First-principles data

formula, space group, functional, bulk modulus K [GPa]
GaHg2CuS4, I-42m, PET-OMat-S (machine-learned potential), 59
CoMo3, Immm, DFT-PBEsol, 255